Calculated properties

Within HSE06 + SOC, a gallium antimonide/In$_{0.625}$Al$_{0.375}$P$_{0.375}$Sb$_{0.625}$ heterostructure, strained to GaSb (001) is found to have a band offset VBM(GaSb) − VBM(In$_{0.625}$Al$_{0.375}$P$_{0.375}$Sb$_{0.625}$) of 0.384 eV, a calculated energy gap of GaSb of 0.589 eV and a calculated energy gap of In$_{0.625}$Al$_{0.375}$P$_{0.375}$Sb$_{0.625}$ of 0.955 eV.